DFT results

1. Y<sub>2</sub>Ni<sub>2</sub>Sn [Immm], r2SCAN-relaxed structure, a < b < c: HSE06 + Boltzmann transport with a constant relaxation time (remark: the same calculation in r2SCAN missed its lab check on Hall coefficients for a constant mean free path; a component's sign depends on the scattering that is assumed) ordinary R<sub>H</sub> (B ∥ a, B → 0, 295 K) -5.73 ×10⁻¹⁰ m³/C, ordinary Hall coefficient R<sub>0</sub> at 295 K in a weak field parallel to b (negative for electron-like carriers) -4.32 ×10⁻¹⁰ m³/C, R<sub>H</sub> (ordinary, B → 0, B ∥ c, T = 295 K, negative if electron-like) -1.54 ×10⁻¹⁰ m³/C, ordinary Hall effect (OHE) coefficient averaged over orientations at 295 K (weak field, negative for electrons) -3.87 ×10⁻¹⁰ m³/C
2. formation of surface-bound Al(acac) and one Cl adatom from Al(acac)Cl adsorbed on the Al/Rh-terminated (110) facet of RhAl, acac: acetylacetonate: RPBE//rev-vdW-DF2 (remark: the top lies below the separated reactants or products) activation energy from the adsorbed reactant -0.49 eV
3. clean Cu(111), reaction [C4H9S]* + Hf(OiPr)4 → OiPr* + [C4H9S]Hf(OiPr)3 (Hf(OiPr)4 = tetraisopropoxohafnium) at a full inhibitor layer of butanethiol (bound by BuSH → C4H9S* + ½ H2; 6.1 per nm²), less one molecule per cell,, at a gas pressure of 10 Pa, in a 1.48 nm² simulation cell: transition-state theory on optB88-vdW//r2SCAN+rVV10 (remark: not checked against measurements; a higher saddle may lie on the way; a surface atom is drawn up, over an unknown barrier; an inhibitor lifts off the surface, over an unknown barrier; from a constrained structure, not a true saddle; the separated products may be too high; the true top may be higher; with estimated vibrations) log10 of the net turnover frequency in s⁻¹ at 150 °C, neglecting competing reactions -20.4, log10 of the net turnover frequency in s⁻¹ at 250 °C, neglecting competing reactions -17.3, log10 of the net turnover frequency in s⁻¹ at 350 °C, neglecting competing reactions -15.1
4. (100) AgCl, reaction Ag* + Cl* + CF3COOH(g) → Ag vacancy + Ag(CF3COO)(g) + HCl(g) at a top Ag atom (originally bonded to 4 Cl), 1.81 nm² surface cell: RPBE//r2SCAN+rVV10 (remark: r2SCAN+rVV10 missed its lab check on which materials etch; the whole slab distorted, so it may not be the real surface) overall reaction energy, normalised to the number of atoms removed 1.48 eV
5. atomic Cl adsorbed on Mo/N-terminated β-Mo2N(001): r2SCAN+rVV10//rev-vdW-DF2 (remark: the same calculation in rev-vdW-DF2 missed its lab check on binding energies) G<sub>ads</sub> (harmonic), 10 Pa, 200 °C -3.41 eV, G<sub>ads</sub> (harmonic), 10 Pa, 300 °C -3.20 eV, G<sub>ads</sub> (harmonic), 10 Pa, 400 °C -3.00 eV
6. m-hafnium oxide, Al<sub>Hf</sub> center, total spin moment of 2 μB in the +1 charge state and 1 μB in the 0 charge state: HSE06 hybrid DFT (remark: the same atoms are lower as another defect; the host itself traps this carrier about as well) (+/0) level relative to the valence band maximum 0.50 eV, (+/0) level's depth below the conduction band minimum 5.22 eV
7. H/Ge(001)-(2×1) (fully covered apart from the reacting sites), band of the symmetric Si-H stretch of SiH3 bonded to Ge (2 modes per cell) at the reacting site after the step Si2H6(g) → SiH3* + SiH3* (at the two atoms of one dimer (bare Ge and bare Ge)), cell area 2.6 nm²: rev-vdW-DF2 (remark: the product may have lower forms) ⟨d⟩ of the stretching bonds 1.496 Å
8. 4H-SiC [P63mc], Zr on C's site, 4H polytype, quasi-cubic (k) C site, charge +2, Zr relaxed off the site: r2SCAN meta-GGA minimum zirconium–silicon separation within the combined coordination environment of Zr and its starting site 2.34 Å, k<sub>stretch</sub>(Zr–Si) for the Si closest to Zr among those adjacent to it or to its initial site 17.5 eV/Å², minimum zirconium–carbon separation within the combined coordination environment of Zr and its starting site 2.36 Å, k<sub>stretch</sub>(Zr–C) for the C closest to Zr among those adjacent to it or to its initial site 6.9 eV/Å², Zr–Si distance for the 2nd nearest Si atom among the neighbors of Zr and of its initial site 2.37 Å, Zr–Si bond-stretching force constant k (2nd closest Si among the neighbours of Zr and of its original site) 13.0 eV/Å²